First-principles data

## orthorhombic HfZr2TiN4 (Imm2)
PET-MAD-S 1.6 (machine-learned potential) results
bulk modulus: 236 GPa